Calculated properties

RPBE//rev-vdW-DF2 gives CH3C(ads) → CH2C(ads) + H(ads) on the Ru(10-11) surface an activation barrier from the adsorbed reactant of 0.72 eV.
r2SCAN+rVV10//rev-vdW-DF2 gives detachment of the CCHCHCHCH ring from Mo(cyclo[CCHCHCHCH])(CO)2(NO)* on Mo(321), with the ring and Mo(CO)2(NO) both remaining adsorbed (remark: the same calculation in rev-vdW-DF2 missed its lab check; the path may rise further; the barrier may be far too high, as the path may not begin at the reactant's lowest pose; only an estimate, as no saddle converged) an activation barrier from the adsorbed reactant of 2.08 eV.